When InTe (P63/mmc) (-3.6% biaxial strain in the (0001) plane) is calculated with PBE+D3(BJ), the lowest ω_opt(Γ) (< 0 if imaginary) is 17.69 1/cm.